DFT results

Ag2TeSe4 (space group Pbam) by r2SCAN+SOC => mean density of states in a window of roughly ±0.4 eV centred on E$_F$ 0.414 states/eV per atom
Na2Li2HfO4 (space group C2/m) by DFT-PBEsol => calculated smallest direct gap 3.289 eV
CsMo$_3$Te$_3$(0001) slab (space group P6$_3$/m), 11.4 Å film by DFT-PBEsol => calculated band gap E$_g$ 0.0 eV
ordered Cd$_{0.875}$Hg$_{0.125}$S (space group P3m1), neutral mercury on the cadmium site (HgCd) (site 7 of 7), 48-atom cell by r2SCAN+rVV10 => calculated largest energy gap near the Fermi level 1.006 eV, calculated HOMO-LUMO gap 1.006 eV
Mg$_3$YCu$_8$ (space group Cm), neutral vacant copper site (VCu) (site 4 of 4), 36-atom cell by DFT-r2SCAN => average outward displacement of the defect's nearest neighbors -0.001 Å, displacement d$_{max}$ of the most displaced host atom 0.043 Å
HgSe(100) slab (space group Pmn2$_1$), 3.9 Å film by DFT-HSE06 => E$_{vac}$ − E$_{VBM}$ 5.5 eV; vs experimental value: HgSe (F-43m): ionisation energy = 5.8 eV (photoelectric threshold)
La$_4$CoTe$_2$(100) slab (space group I4/mmm), 12.1 Å film by DFT-HSE06 => calculated band gap E$_g$ 0.0 eV
TiHg, (101) film, about 14 Å thick, with Pd for the outermost Hg by DFT-PBEsol (remark: doubtful) => electron work function 4.2 eV
BaCu$_2$P$_2$(101) slab (space group I4/mmm), 11.3 Å film by r2SCAN+SOC => mean density of states in a window of roughly ±0.2 eV centred on E$_F$ 0.535 states/eV per atom
PtIn$_2$ (space group Fm-3m), vanadium at the platinum position, 1 in 8 by DFT-PBEsol => mean density of states in a window of roughly ±0.4 eV centred on E$_F$ 0.453 states/eV per atom, spin polarization near the Fermi level 2.48 %, total spin magnetic moment of the cell 2.338 μB, maximum site-projected spin moment 2.059 μB
TaWCN(11-20) slab (space group P-6m2), 7.3 Å film by DFT-HSE06 => calculated band gap E$_g$ 0.0 eV
Ba2CuZn3Sn4 (space group C222), Bi substituting for Sn (site 1 of 3), 1 in 12 by r2SCAN+SOC => mean density of states in a window of roughly ±0.4 eV centred on E$_F$ 0.315 states/eV per atom
ordered Mg$_{0.25}$Cd$_{0.5}$Hg$_{0.25}$S (space group I-42m), copper at the magnesium position (CuMg), 1 in 4 by DFT-HSE06 => calculated HOMO-LUMO gap 0.000 eV
La$_2$Pd$_3$AuSb$_4$ (space group P-4m2), neutral vacant antimony site (VSb) (site 1 of 3), 30-atom cell, from the pure elements by DFT-PBEsol (remark: doubtful: the cell's symmetry or starting geometry may have kept it from a lower structure) => formation enthalpy 1.3 eV
Y$_5$ScAl$_4$ (space group P4/mmm), neutral yttrium on the aluminum site (YAl) (site 2 of 2), 40-atom cell by DFT-r2SCAN => mean density of states in a window of roughly ±0.4 eV centred on E$_F$ 0.704 states/eV per atom
FeCoNiAl (space group F-43m), neutral nickel on the iron site (NiFe), 32-atom cell by DFT-r2SCAN => average outward displacement of the defect's nearest neighbors 0.043 Å, displacement d$_{max}$ of the most displaced host atom 0.066 Å